DFT results

Crystal	Case	Functional	Remark	¹⁷O quadrupole coupling C_Q (eQV_zz/h) [MHz]	Asymmetry ηQ of the quadrupole coupling tensor
amorphous InGaZnO4 of low density (5.24 g/cm³)	O atom (bonded to 1 In and 2 Ga; 3.11 Å from the defect) (the lower in coupling of 2 such) at an O vacancy (charge 0; the missing O was bonded to 2 In and 1 Ga; nearest metals In at 2.4 Å, In at 2.5 Å, Ga at 3.1 Å, Ga at 3.4 Å and In at 3.5 Å)	r2SCAN meta-GGA	such values missed their lab check; a learned potential made the glass	4.89	0.34